First-principles data

With DD-PBE0 on HSE06 geometries, we obtain for the nitrogen-tin pair (N_{As}–Sn_{Ga}) in zinc-blende GaAs (charge 0, spin 1/2, about C3v symmetry, nucleus: As with 4 Ga at 2.46 Å, 8.27 Å from the atom with the most spin, mean of 3 alike) (remark: a mean over unlike nuclei or directions; the isotropic part lacks core polarization) an isotropic ⁷⁵As hyperfine coupling a of 56.4 MHz and an axial ⁷⁵As hyperfine coupling b (A∥ = a + 2b) of 4.84 MHz.